[PBE+D3(BJ)] monoclinic VW3Se2Te6 [Pm]: near-Fermi-level density of states (DOS, window half-width ≈ 0.4 eV) = 0.357 states/eV per atom
[PET-OMAD-S (machine-learned potential)] monoclinic NiPt2PdSi4 [Pm], [001], [100] shear strain component = +3%: energy difference ΔE with respect to the unstrained lattice = 4.068 meV per atom, shear stress τ = 3.082 GPa
[PBEsol] tetragonal TaZrPb2O6 [P4/mmm], (001) plane strained biaxially by -0.75%: near-Fermi-level density of states (DOS, window half-width ≈ 0.2 eV) = 0.431 states/eV per atom, energy difference ΔE with respect to the unstrained lattice = 2.158 meV per atom, half-trace of the in-plane stress tensor (compression negative) = -2.986 GPa
[PBEsol] orthorhombic ordered Ta0.25Nb0.75O2 [Cmmm]: theoretical band-gap energy = 0.00 eV
[PET-OMat-S (machine-learned potential)] orthorhombic FeMgF4 [Cmmm]: VRH shear modulus G = 38.52 GPa, Young's modulus E in the Hill approximation = 101.4 GPa
[r2SCAN] IrO2 [P42/mnm], -1% uniaxial strain along [110] (remark: without LO-TO splitting): highest phonon wavenumber at q = 0 (without LO–TO splitting) = 774 cm-1 [experimental value: unstrained IrO2 (rutile, P42/mnm): highest zone-centre phonon 752 cm⁻¹ (A1g, highest of Raman-active modes only, Raman scattering)]
[GW (G0W0@PBE)] MgO, +1.5% uniaxial deformation along [110]: theoretical lowest direct band-gap energy E_dir = 6.702 eV [experimental value: unstrained MgO (rock-salt, Fm-3m): band gap 7.8 eV (approximate)]
[PBE] tetragonal Ni2SeO [P4/mmm]: net magnetic moment μ = 0.27 μB/atom
[LDA] Co2Pd [P-3m1], -0.75% uniaxial strain along [0001]: net magnetic moment μ = 1.24 μB/atom
[PBEsol] GaAlP2 [P-4m2], on the lattice of GaAlAs2: lowest ω_opt(Γ) (< 0 if imaginary) = 129.0 cm-1
[EAM (force field)] CoNiCu [I4mm], +0.5% uniaxial strain along [110]: mean atomic volume = 11.3 A^3/atom
[PBEsol] monoclinic ordered CdS0.25Se0.5Te0.25 [Pm], (010) plane strained biaxially by +2.25%: distance from tellurium to the furthest atom in its first coordination sphere = 2.819 angstrom, out-of-plane strain normal to (010) = -2.243 %
[rev-vdW-DF2] PtSe, 2D sheet: work function = 5.02 eV
[HSE06@PBE] HfZrS2Se2, sheet, +1% biaxial strain in its plane: E_vac − E_VBM = 6.40 eV
[r²SCAN+rVV10] MoVS2Se2 [P-6m2] (remark: doubtful: it includes the strain energy of another functional's geometry): ΔHf = -0.91 eV atom⁻¹
[GFN1-xTB (tight binding)] orthorhombic ordered Si0.5Ge0.5 [Ama2]: mean atomic volume = 23.1 A^3/atom
[WC] cubic CdAgMg2 [Fm-3m], pressure: 8 GPa (remark: without LO-TO splitting): highest phonon wavenumber at q = 0 (without LO–TO splitting) = 283 cm-1
[MACE-MPA-0+D3(BJ) (machine-learned potential)] orthorhombic PbSi2N4 [Imma]: lowest ω_opt(Γ) (< 0 if imaginary) = 80.02 cm-1
[LDA] WMoS4 [P-6m2]: mean atomic volume = 17.1 A^3/atom
[PET-MAD-S 1.6 (machine-learned potential)] orthorhombic SnZnPAs [I212121], (001) plane strained biaxially by +2%: mean atomic volume = 24.4 A^3/atom
[PBE] rhombohedral GaZnYO4 [R3m]: lowest ω_opt(Γ) (< 0 if imaginary) = 94.59 cm-1
[EAM (force field)] hexagonal AlWTi [P-6m2]: elastic constant C44 = 4.01 GPa, polycrystalline Poisson's ratio ν (Hill average) = 0.413
[PBE] rhombohedral Mn3CaSi7 [R-3c]: a-axis length = 7.565 angstrom, lattice constant c = 19.52 angstrom
[PBE] orthorhombic PdPtGe2 [Pmn21]: near-Fermi-level density of states (DOS, window half-width ≈ 0.2 eV) = 0.280 states/eV per atom